First-principles data

According to RPBE//rev-vdW-DF2, the reaction MoCl5* → MoCl4* + Cl* on Mo(110) precovered with 5.3 NH per nm² (1.12 nm² cell) (remark: the layer rearranges into a higher form than its reference, and a lower one may exist; further bonds break past the saddle) has an ETS − E(gas-phase reactant) of -3.55 eV.
According to RPBE//rev-vdW-DF2, RuO₄* → RuO₃* + O* on Ru(0001) precovered with 7.9 NH/nm² (cell cross-section 1.02 nm^2) (remark: the layer rearranges into a higher form than its reference, and a lower one may exist; the top lies below the separated reactants or products) has an ETS − E(gas-phase reactant) of -1.39 eV.
According to rev-vdW-DF2, decomposition of adsorbed Rh(CH₂CHCH₂)₃ to adsorbed Rh(CH₂CHCH₂)₂ and adsorbed CH₂CHCH₂ on Rh(111) with 5.1 preadsorbed O atoms per nm² (cell cross-section 1.57 nm^2) (remark: this method missed its lab check on clean surfaces' barriers; any barrier to entering the layer is left out; only an estimate, as no saddle converged) has an ETS − E(gas-phase reactant) of -0.79 eV.
At the r2SCAN+rVV10//rev-vdW-DF2 level, the surface reaction SiHCl₃_ad → SiCl₃_ad + H_ad on Si-terminated MoSi₂(112) (tetragonal phase) in the presence of 12.1 coadsorbed O per nm² (cell cross-section 1.24 nm^2) (remark: the same calculation in rev-vdW-DF2 missed its lab check on clean surfaces' barriers; the layer has a lower arrangement that the search missed; the surface itself rearranges; may include a further rebuilding of the surface; only an estimate, as no saddle converged) shows an ETS − E(gas-phase reactant) of 0.37 eV.